Simulation summary

NiAu2Sn4 (space group #12) by PET-OMat-S (machine-learned potential) => lowest optical phonon at the zone centre (negative if imaginary) 36.41 cm⁻¹
TiV3 (space group #129), (100) facet, 4.5 Å film by r2SCAN => work function 3.61 eV
Ba3As2Sb (space group #189) by r2SCAN => shear modulus (Hill average) 15.83 GPa, Young's modulus (Hill average) 41.06 GPa, elastic constant C11 55.33 GPa, elastic constant C12 28.52 GPa, elastic constant C13 21.25 GPa, elastic constant C33 51.50 GPa
chalcopyrite AgInS2 (space group I-42d), Se substituting for In, 1 in 8 by r2SCAN => net spin moment of the cell 1 μB, largest spin moment on one atom 0.244 μB
Mo2Ru4CuAl (space group #166), (11-20) facet, 8.5 Å film by r2SCAN => mean distance to the nearest neighbour 2.522 Å, distance between the film's outermost nuclei 6.811 Å, shortest distance between two atoms 2.478 Å
monoclinic indium orthoniobate by DD-RSH-CAM => calculated widest gap near the Fermi level 5.921 eV, calculated gap between filled and empty levels 5.921 eV
NaAcPb2S4 (space group #139), (100) facet, 11.8 Å film by r2SCAN => surface energy 0.32 J/m2
MnNiSTe (space group R3m), neutral Mn-on-Te antisite, 28-atom cell by rVV10 => density of states within about 0.4 eV of the Fermi level 0.548 states/eV per atom, spin polarisation near the Fermi level 44.83 %, net spin moment of the cell 30.01 μB, largest spin moment on one atom 4.131 μB